Computed values

PBEsol ΔSCF on r2SCAN+rVV10 geometries predicts that a surface Ru atom (bonded to 9 Ru, and to Sn of the adsorbate; level with the adsorbate-free surface's top heavy atom; one of 2 alike) beside reacted SnCl4 (split into Sn (on Ru) and 4 × Cl (on Ru)) on adsorbate-free Ru(0001) (surface concentration Γ = 0.99 nm⁻²) (remark: its lab check passed, but had no case like this; other products may be lower) has a Ru 3d5/2 core-level binding energy (CLBE, Fermi-level reference, aligned to one measured peak) of 279.49 eV and a Ru 3d5/2 binding energy shift relative to the substrate peak of -0.50 eV.